Calculated properties

Task: estimate the DFT-LDA result for a (010) slab of orthorhombic RhCo2 in Immm (5.4 Å thin film).
Answer: density of electronic states g(E) within roughly 0.2 eV on either side of the Fermi level 2.035 states/eV per atom, spin polarization near the Fermi level -55.46 % and maximum spin magnetic moment on a single atom 1.874 μ_B